DFT results

| crystal | case | functional | remark | result |
|---|---|---|---|---|
| second transition state in the aqueous cleavage of the Si-O bond of Si(CH3)2(OSi(CH3)3)-OSi(CH3)3 by OH⁻ | 3 further explicit waters, etchant at 1 mol/L, associative path; at this point: Si-O breaks | ωB97M-V/SMD//B3LYP-D4 | - | bond order (Wiberg) of the Si–O linkage to the departing fragment 0.24; IAO-derived charge of the silicon center 1.65 e; intrinsic atomic orbital (IAO) charge of the departing oxygen -1.03 e |
| gas-phase reaction [B(OH)3]2 → 2 B(OH)3 | - | a collision-limit estimate on ωB97M(2)//PBE0-D3(BJ) | not checked against measurements; the dimer is a loose pair | log10 of an upper bound on the high-pressure rate constant in s⁻¹ at 200 °C 13.0 |
| aluminium nitride | Fe_i defect, charge +2, no free-carrier scattering, 1e20 defects/cm³, averaged over directions | r2SCAN + T-matrix and Boltzmann transport | this method missed its lab check on dopants that give free carriers; the defect's scattering is probably a little low | phonon thermal conductivity kph at room temperature for a Casimir length of 20 nm 27.8 W/(m K); phonon thermal conductivity kph at room temperature for a Casimir length of 100 nm 58.6 W/(m K); phonon thermal conductivity kph at room temperature for a Casimir length of 1000 nm 105 W/(m K) |
| nitrogen-on-oxygen substitutional defect in InGaZnO4 (amorphous, low density, 5.53 g/cm³) | at an O site originally bonded to Zn at 1.84 Å, Zn at 1.87 Å, In at 2.11 Å | DD-PBE0 | a learned potential made the glass; not checked against measurements, and a related check on crystals missed; a single hole may be bound too weakly; one site in one model; may include the glass's own relaxation | (+/0) charge transition level below the CBM 1.16 eV; (0/-) charge transition level below the CBM 1.14 eV; (+/0) charge transition level above the VBM 2.56 eV; (0/-) charge transition level above the VBM 2.58 eV |
| a-SiBCN containing 8 at.% H (Si28B24N54C8H10 cell) | reaction Si-N + H2 → Si-H + H-N of one molecule with one Si-N bond, at one 1.75 Å bond picked as typical, with the attacked Si bonded to 4 N, and the leaving N to 1 B and 2 Si at angles of 109° and 129° to the bond | r2SCAN on r2SCAN+rVV10 geometries | barely checked against measurements; the glass is a bond-switching model; this glass's gap and easiest reactions may be those of defects; probably about 0.2 eV too low, to judge by coupled cluster on molecules; the attacked bond doesn't fully break | reaction barrier measured from the free molecule and the empty glass 3.09 eV; E_act with respect to the molecule's most favorable state next to the bond 2.64 eV |
| amorphous indium gallium zinc oxide with an atomic ratio of In:Ga:Zn = 2:1:1 | In atom (neighbours O at 2.08, 2.17, 2.23 and 2.24 Å; H at 1.87 Å; nearest metal Zn at 3.32 Å; 1.87 Å from the defect) at an O vacancy holding one H (charge +1; as H on metal; the missing O was bonded to 2 In and 1 Ga; nearest metals In at 2.1 Å, In at 2.4 Å, Zn at 2.6 Å, Ga at 2.7 Å and Zn at 3.1 Å) | DFT-r2SCAN | not checked against measurements; a learned potential made the glass; without the cell's charged background, about 0.2 eV higher per unit of positive charge; with the core hole its sign may differ | initial-state indium 1s core-electron binding energy minus its mean value in the film without defects 0.55 eV; In 1s binding energy shift in the initial-state approximation, relative to the same atom without the defect 0.27 eV |
| combined attack of HF(aq) and H3O⁺(aq) that cleaves the Si–N bond in silicon nitride modeled as the cluster Si(NH2)F2-N(SiH3)2 | 3 further explicit waters, etchant at 1 mol/L, its parts already together, associative path | ωB97M-V/SMD//B3LYP-D4 | this method missed its lab check | Gibbs free energy of the third intermediate (adduct) relative to the separated reactants at 25 °C -87.2 kJ mol⁻¹; ΔG(TS4) vs. separated reactants (H transfer, 25 °C) -68.2 kJ mol⁻¹; free energy ΔG of the fourth reaction intermediate referenced to infinitely separated reactants (adduct, 25 °C) -77.8 kJ mol⁻¹; ΔG of TS5 (Si–N cleavage) vs. separated reactants at 25 °C -53.3 kJ mol⁻¹; relative Gibbs energy of the post-reaction complex (25 °C, separated reactants as zero) -78.8 kJ mol⁻¹ |
| polar orthorhombic (Pca21) HfO2 with Ba on 3.12% of the cation sites and compensating vacancies on 1.56% of the O sites | (001) film at -3% biaxial strain, one quasi-random Hf31BaO63 cell, uniform polarization reversal with oxygen crossing the cation planes, through Pbcm | r2SCAN+rVV10 | this method missed its lab check; real films switch at far lower fields | forward intrinsic coercive field (maximum-slope estimate from the switching path) 21.1 MV/cm; Ec,int from the path's maximum slope, backward direction 18.8 MV/cm |
| isolated neutral N–In diatomic system | lowest electronic state found, positive if the In end is positive | scalar-relativistic r2SCAN | - | dipole moment at R = 0.15 Å -0.08 D; dipole moment at R = 0.2 Å 0.32 D; dipole moment at R = 0.25 Å 0.33 D; dipole moment at R = 0.3 Å 0.08 D; dipole moment at R = 0.35 Å -0.41 D; dipole moment at R = 0.4 Å -1.21 D |
| Si(111) surface with all other sites capped by H | band of the symmetric Si-H stretch of SiH3 bonded to Si (one mode per cell) at the reacting site after the step SiH4(g) → SiH3* + H* (at two neighbouring top atoms (bare Si and bare Si)), 1.2 nm² cell | rev-vdW-DF2 | not checked against measurements; the product may have lower forms | IR intensity per cell with the field normal to the surface 21 km/mol |
| CH2NH2 adsorbed on Ru(10-11) | - | RPBE//rev-vdW-DF2 | the same calculation in rev-vdW-DF2 missed its lab check | formation energy taking CH4(g), NH3(g) and H2(g) as reference states 0.91 eV |
| gaseous Se(OMe) | name: methoxoselenium | ωB97M-V without VV10//ωB97X-D3(BJ) | - | dipole moment 1.54 D |